Calculations on YCrO₄F (space group C2/m) with r2SCAN meta-GGA yield a G of 27.9 GPa, an E of 74.8 GPa, a lateral contraction ratio ν of 0.34, a mass density of 3.56 g/cm3, a K of 76.5 GPa and a universal anisotropic index of 3.2.
Calculations on Eu(SH)Br (space group P6₃mc) with r²SCAN+rVV10 shifted to the HSE06 gap yield a refractive index at 589 nm (E ⊥ c) of 2.00 and a refractive index n in the crystallographic c direction at λ = 589 nm of 1.87.